monoclinic HfO₂, F-N pair (F_O–N_O), charge -1, spin 1/2, on the O site with 4 Hf at a mean 2.20 Å and the O site with 3 Hf at a mean 2.08 Å, about C1 symmetry, nucleus: Hf with 7 O at 2.05 to 2.26 Å, 5.65 Å from the atom with the most spin | HSE06 hybrid DFT (remark: hardly checked against measurements for such a metal; the orbital term is left out, and may be large; the isotropic part lacks core polarization) | smallest-magnitude principal value of the ¹⁷⁷Hf hyperfine tensor: 17.2 MHz | ¹⁷⁷Hf HFC principal value A_ii (second largest in magnitude): 18.3 MHz | ¹⁷⁷Hf principal hyperfine coupling constant (largest in magnitude): 18.8 MHz